Calculated properties

## Co1 P1 Pd1 (P4/nmm)
GGA-PBEsol results
ρph(300 K) in the ab plane: 24.77 μΩ-cm
phonon-limited resistivity along the c axis at 300 K: 21.48 μΩ-cm
electron-phonon mass enhancement parameter λ: 0.127
electron mean free path at 300 K: 17.59 nm

## Ca1 Ge1 Zn1 (P4/nmm), in the unit cell of CaZnSn
r²SCAN results
remark: doubtful
ρph(300 K) in the ab plane: 57.84 μΩ-cm
phonon-limited resistivity along the c axis at 300 K: 590.5 μΩ-cm
electron-phonon mass enhancement parameter λ: 0.283
electron mean free path at 300 K: 8.706 nm